Q: What does r2SCAN-D4//ωB97X-D3(BJ) give for the gas-phase bond fission of Ta(CF₃)Cl₄ yielding Ta(CF₃)Cl₃ + Cl (remark: not checked against measurements)?
A: The BDE at 0 K is 3.89 eV.

Q: What does r2SCAN-D4//ωB97X-D3(BJ) give for the gas-phase bond fission of W(CF₃)Cl₅ yielding W(CF₃)Cl₄ + Cl (remark: not checked against measurements)?
A: The BDE at 0 K is 2.48 eV.

Q: What does CCSD(T)//ωB97X-D3(BJ) give for the loss of SiH₃ from Mg(SiH₃)₂ to give Mg(SiH₃) in the gas phase (remark: not checked against measurements)?
A: The BDE at 0 K is 2.54 eV.

Q: What does CCSD(T)//ωB97X-D3(BJ) give for the gas-phase dissociation Co(NH2) → Co + NH2 (remark: not checked against measurements)?
A: The BDE at 0 K is 2.96 eV.